{"compound": "bimolecular gas-phase insertion step SiHCl + SiH2Cl2 → SiH2ClSiHCl2", "method": "transition-state theory with Eckart tunneling on PW6B95-D3(BJ)//ωB97X-D3(BJ)", "remark": "the same calculation in ωB97M-V missed its lab check on rates; overstated, as the saddle lies below the reactants; may be far slower at low pressure", "log10 of the high-pressure-limit rate constant (cm³ molecule⁻¹ s⁻¹) at 100 °C": -13.0, "log10 of the high-pressure-limit rate constant (cm³ molecule⁻¹ s⁻¹) at 200 °C": -13.2, "log10 of the high-pressure-limit rate constant (cm³ molecule⁻¹ s⁻¹) at 300 °C": -13.4, "log10 of the high-pressure-limit rate constant (cm³ molecule⁻¹ s⁻¹) at 400 °C": -13.5}
{"compound": "Pt(100) slab", "space_group": "Fm-3m", "system": "unreconstructed", "measured": "Pt (Fm-3m): mean surface energy = 2.28 J/m² (solid at melting point)", "method": "DFT-PBEsol", "remark": "not checked against measurements", "surface formation energy [J/m2]": 2.2}
{"compound": "substitutional B at a lattice site 2.0 Å below the ferromagnetic Ni(111) surface", "method": "r²SCAN+rVV10 on rescaled rev-vdW-DF2 geometries", "remark": "the same calculation in rev-vdW-DF2 missed its lab check on pure metals", "substitution energy of B for Ni (B referenced to gas-phase BH3 minus 3/2 H2, Ni to ferromagnetic bulk Ni) [eV]": -0.27, "segregation energy relative to the equivalent site 4.0 Å below the surface (negative if this site is favored) [eV]": -0.03}
{"compound": "amorphous oxide of In and Zn in the atomic ratio 1:5", "system": "O atom (bonded to 1 In and 3 Zn; 2.92 Å from the defect) at an O vacancy holding two H (charge 0; as two H on metals; the missing O was bonded to 2 In and 2 Zn; nearest metals Zn at 1.9 Å, In at 2.2 Å, In at 2.5 Å, Zn at 2.7 Å and Zn at 3.6 Å)", "method": "LAK on r²SCAN geometries", "remark": "such values missed their lab check; a learned potential made the glass", "nuclear quadrupole coupling constant C_Q of ¹⁷O [MHz]": 1.92}